{"formula": "double perovskite La₂MgGeO₆", "case": "Nb-on-Ge substitution (Nb_Ge), 1 of 4 replaced", "xc": "r2SCAN meta-GGA", "ΔE_sub [eV]": -1.87}